compound & space group & system & theory & remark & result \\
\hline
EuPtAl2Ga & Fmm2, no. 42 & - & PBEsol+U & doubtful: it includes the strain energy of another functional's geometry & formation energy referenced to the I4mm phases of EuPtGa3 and EuPtAl3 -70.07 meV atom⁻¹ \\
ordered AlP0.2As0.8(100) slab & Imm2, no. 44 & 8.0 Å slab & HSE06+D3(BJ) & - & calculated direct band gap 1.905 eV \\
PbBrI & R3m, no. 160 & 2D sheet, thickness 1 layer & vdW-DF-cx & doubtful & E_vac − E_VBM 6.4 eV \\
ScSb3Se2Te4 & Pm, no. 6 & 2D sheet, 2-layer & rev-vdW-DF2 & doubtful & conduction band minimum below the vacuum level 5.3 eV \\
Ga2AlPAs2 & Imm2 & (010) surface, 18.0 Å film & GGA-PBE & - & E_vac − E_VBM 5.1 eV \\
InGa2N3 & Cm, no. 8 & - & r2SCAN meta-GGA & - & calculated largest eigenvalue gap in the neighborhood of the Fermi level 1.023 eV; calculated energy gap between occupied and unoccupied states 1.023 eV \\
NaCd & Pmmn & (010) surface, 13.1 Å film & GGA-PBEsol & - & avg. NN distance rNN 3.076 angstrom; slab thickness between the outermost nuclei 12.00 angstrom; minimum atomic pair distance r_min 3.006 angstrom \\
orthorhombic NiGe & Pnma, no. 62 & - & GGA-PBEsol & - & DOS near EF (about ±0.2 eV) 0.304 states/eV per atom \\